Calculated properties

ordered InAs0.75P0.25 (P-43m) was studied in r2SCAN with spin–orbit coupling, where its valence-band spin-orbit splitting Δ_SO equals 0.28 eV, its valence-band spin-splitting energy equals 0.00 meV and its SOC-induced conduction-band spin splitting equals 0.00 meV.

full-Heusler Fe2TiGe (Fm-3m) was studied in r2SCAN with spin–orbit coupling, where its valence-band spin-orbit splitting Δ_SO equals 0.030 eV, its valence-band spin-splitting energy equals 0.00 meV, its spin-splitting parameter α of the valence band equals 0.00 eV Å, its SOC-induced conduction-band spin splitting equals 0.00 meV and its k-linear conduction-band spin-splitting coefficient equals 0.00 eV Å.

Within r2SCAN with spin–orbit coupling, MgBe2S3 (Cc) is found to have a valence-band spin-orbit splitting Δ_SO of 0.088 eV, a valence-band spin-splitting energy of 0.00 meV, a spin-splitting parameter α of the valence band of 0.06 eV Å and a SOC-induced conduction-band spin splitting of 0.00 meV.

LiAg3HfS4 (P-43m) was studied in r2SCAN with spin–orbit coupling, where its valence-band spin-orbit splitting Δ_SO equals 0.067 eV, its valence-band spin-splitting energy equals 0.00 meV and its SOC-induced conduction-band spin splitting equals 0.00 meV.

Within r2SCAN with spin–orbit coupling, TlAg3ZrTe4 (P-43m) is found to have a valence-band spin-orbit splitting Δ_SO of 0.24 eV, a valence-band spin-splitting energy of 4 meV, a SOC-induced conduction-band spin splitting of 86 meV and a k-linear conduction-band spin-splitting coefficient of 0.56 eV Å.

Cu2CdI4 (P-42m) was studied in r2SCAN with spin–orbit coupling, where its valence-band spin-orbit splitting Δ_SO equals 0.38 eV, its valence-band spin-splitting energy equals 0.00 meV, its SOC-induced conduction-band spin splitting equals 0.00 meV and its k-linear conduction-band spin-splitting coefficient equals 0.07 eV Å.

RbMg2Cd2Sb3 (Pmmm) was studied in r2SCAN with spin–orbit coupling, where its valence-band spin-orbit splitting Δ_SO equals 0.62 eV, its valence-band spin-splitting energy equals 0.00 meV, its spin-splitting parameter α of the valence band equals 0.00 eV Å, its SOC-induced conduction-band spin splitting equals 0.00 meV and its k-linear conduction-band spin-splitting coefficient equals 0.00 eV Å.

ordered Mg0.5Hg0.5Te (I-42d) was studied in r2SCAN with spin–orbit coupling, where its valence-band spin-orbit splitting Δ_SO equals 0.78 eV, its valence-band spin-splitting energy equals 1 meV, its spin-splitting parameter α of the valence band equals 0.09 eV Å, its SOC-induced conduction-band spin splitting equals 0.00 meV and its k-linear conduction-band spin-splitting coefficient equals 0.10 eV Å.

Within r2SCAN with spin–orbit coupling, half-Heusler ZrPdSn is found to have a valence-band spin-orbit splitting Δ_SO of 0.12 eV, a valence-band spin-splitting energy of 0.00 meV, a SOC-induced conduction-band spin splitting of 4 meV and a k-linear conduction-band spin-splitting coefficient of 0.20 eV Å.

Within r2SCAN with spin–orbit coupling, kesterite Ag2ZnSiSe4 is found to have a valence-band spin-orbit splitting Δ_SO of 0.21 eV, a valence-band spin-splitting energy of 44 meV, a spin-splitting parameter α of the valence band of 0.38 eV Å and a SOC-induced conduction-band spin splitting of 0.00 meV.

Within r2SCAN with spin–orbit coupling, Bi2Pd2O7 (Fd-3m) is found to have a valence-band spin-orbit splitting Δ_SO of 0.11 eV, a valence-band spin-splitting energy of 0.00 meV, a spin-splitting parameter α of the valence band of 0.00 eV Å, a SOC-induced conduction-band spin splitting of 0.00 meV and a k-linear conduction-band spin-splitting coefficient of 0.00 eV Å.

Zn2GeSe4 (I-42m) was studied in r2SCAN with spin–orbit coupling, where its valence-band spin-orbit splitting Δ_SO equals 0.38 eV, its valence-band spin-splitting energy equals 11 meV, its spin-splitting parameter α of the valence band equals 0.22 eV Å and its SOC-induced conduction-band spin splitting equals 0.00 meV.

BaSr2S3 (P-3m1) was studied in r2SCAN with spin–orbit coupling, where its valence-band spin-orbit splitting Δ_SO equals 0.11 eV, its valence-band spin-splitting energy equals 0.00 meV, its spin-splitting parameter α of the valence band equals 0.00 eV Å, its SOC-induced conduction-band spin splitting equals 0.00 meV and its k-linear conduction-band spin-splitting coefficient equals 0.00 eV Å.

Sr4Bi6O19 (I23) was studied in r2SCAN with spin–orbit coupling, where its valence-band spin-orbit splitting Δ_SO equals 0.009 eV, its valence-band spin-splitting energy equals 2 meV and its SOC-induced conduction-band spin splitting equals 0.00 meV.

Within r2SCAN with spin–orbit coupling, Cs3LaY2S6 (C2/m) is found to have a valence-band spin-orbit splitting Δ_SO of 0.11 eV, a valence-band spin-splitting energy of 0.00 meV, a spin-splitting parameter α of the valence band of 0.00 eV Å, a SOC-induced conduction-band spin splitting of 0.00 meV and a k-linear conduction-band spin-splitting coefficient of 0.00 eV Å.

Ag6TaVSe8 (P-4m2) was studied in r2SCAN with spin–orbit coupling, where its valence-band spin-orbit splitting Δ_SO equals 0.063 eV, its valence-band spin-splitting energy equals 0.00 meV, its spin-splitting parameter α of the valence band equals 0.05 eV Å and its SOC-induced conduction-band spin splitting equals 0.00 meV.